Within r2SCAN, of the electrons alone, at long wavelengths, LaCuZnP₂ (space group P3m1, #156) is found to have an optical index n of 4.000 and a birefringence Δn of 0.188.

K2SnF6 (space group P-3m1) was studied in r2SCAN, of the electrons alone, at long wavelengths, where its optical index n equals 1.434 and its birefringence Δn equals 0.012.

Within r2SCAN, of the electrons alone, at long wavelengths, MgSnF₆ (space group Fm3̄m, #225) is found to have an optical index n of 1.372 and a birefringence Δn of 0.000.

Within r2SCAN, of the electrons alone, at long wavelengths, K₃CoF₆ (space group Fm3̄m, #225) is found to have an optical index n of 1.470 and a birefringence Δn of 0.000.

Cs2GeF6 (space group P-3m1) was studied in r2SCAN, of the electrons alone, at long wavelengths, where its optical index n equals 1.477 and its birefringence Δn equals 0.022.

Within r2SCAN, of the electrons alone, at long wavelengths, CaSnF₆ (space group Fm3̄m, #225) is found to have an optical index n of 1.355 and a birefringence Δn of 0.000.